Simulation summary

| compound | space group | case | functional | remark | work function [eV] |
|---|---|---|---|---|---|
| Rh₂CuAl (110) surface | Fm3̄m | t_film = 8.3 Å | r2SCAN+D3(BJ) | - | 4.9 |
| VAu3 | P63/mmc | (0001) surface, 4.6 Å film | MS-PBEl | not the ground state | 4.7 |
| Ta2NbVN4 | P-6m2 | (11-20) surface, 5.8 Å film | hybrid DFT (HSE06) | doubtful | 4.2 |
| Ti₂Al (101̄0) surface | P6₃/mmc | t_film = 7.8 Å | r2SCAN+rVV10 | - | 4.0 |
| MgZrNi₂ (010) surface | Amm2 | t_film = 5.0 Å | DFT (r2SCAN) | - | 3.9 |
| SrMnRhGe2 | - | (100) film, about 8 Å thick, with Fe for the outermost Mn | DFT (r2SCAN) | doubtful | 3.8 |
| Ti₅Zn₂Al (100) surface | I4/mmm | t_film = 5.9 Å | DFT (PBEsol) | - | 3.9 |
| BaAgZn₂ (112̄0) surface | R3̄m | t_film = 9.0 Å | rev-vdW-DF2 | - | 3.1 |
| D022 TaNi3 | I4/mmm | (100) surface, 7.2 Å film | vdW-DF2 | - | 4.9 |
| TaWCo₄ (101̄0) surface | P3̄m1 | t_film = 4.0 Å | AM05 | - | 3.9 |
| WMo₂Si₆ (010) surface | Fmmm | t_film = 7.8 Å | r2SCAN+SOC | - | 4.6 |
| Mg₃PtPd₂ (101) surface | P4/mmm | t_film = 11.5 Å | hybrid DFT (HSE06) | - | 3.6 |
| YScRhPt (110) surface | P4mm | t_film = 11.7 Å | DFT (LDA) | - | 3.9 |
| SiBiTe₃ | - | tin substitutional on bismuth (SnBi) in a sheet, 1/6 substitution | r2SCAN+rVV10 | doubtful | 5.0 |
| Zr₂Ir (101) surface | I4/mcm | t_film = 4.3 Å | DFT (r2SCAN) | - | 3.6 |
| RuCoNiAl | I-4m2 | (100) surface, 3.6 Å film | hybrid DFT (HSE06) | doubtful | 4.4 |